γ-Ag₃SI | HSE06@PBE | theoretical band gap 1.31 eV [observed: Ag3SI (β, Pm-3m): optical gap = 1.11 eV (298 K, annealed, photoacoustic spectroscopy)]
Hf3ZrO8 (P-4m2), +2% biaxial strain in the (100) plane, other dimensions held | HSE06@PBE | theoretical band gap 6.36 eV